DFT results

Formula & Symmetry & Functional & Bulk modulus [GPa] \\
\hline
BeHg3TeS3 & No. 38 & DFT-PBEsol & 59 \\
VTe2H & No. 160 & PET-OMat-S+D3(BJ) (machine-learned potential) & 59 \\
CoCuSn2 & P-3m1 & PET-OMat-S (machine-learned potential) & 96 \\
La6Co2Pd & P-31m & PET-OMat-S (machine-learned potential) & 22 \\
Ta2Cr & I4/mmm & MACE-MPA-0 (machine-learned potential) & 245 \\
CsNa2TaSe4 (cesium sodium tantalum selenide) & No. 121 & DFT-PBEsol & 19 \\
MnFe4Ge3 (manganese iron germanide) & No. 229 & rVV10 & 198 \\
W2RuNi intermetallic & No. 139 & MACE-MPA-0 (machine-learned potential) & 317 \\
Sc2Pd9Te (scandium palladium telluride) & No. 123 & SevenNet-0 (machine-learned potential) & 133 \\
Mo4Co3NiGe4 (molybdenum cobalt nickel germanide) & No. 6 & PET-OMat-S (machine-learned potential) & 209 \\
MgAg2Cu & I-4m2 & DFT-PBEsol & 101 \\
PdPt2Al intermetallic & No. 123 & DFT (r2SCAN) & 226 \\